First-principles data

When the reaction Ru(cymene)(chd)* + O* → Ru(cyclo[CH2CHCHCHCHCH])(cymene)* + OH* on Ru(10-11) (chd: 1,3-cyclohexadiene, cymene: p-cymene) is calculated with RPBE//rev-vdW-DF2 (remark: this method puts whole depositions too far uphill), the reaction energy (each species adsorbed separately) is -1.55 eV.

When the decomposition of surface-bound HCOOH to surface-bound CHOH and O on Mo(110) with 10.7 coadsorbed F atoms per nm² (cell cross-section 1.12 nm^2) is calculated with optB88-vdW//rev-vdW-DF2 (remark: not checked against measurements; the layer rearranges into a higher form than its reference, and a lower one may exist; the layer has a lower arrangement that the search missed), the reaction energy (each species adsorbed separately) is -1.08 eV.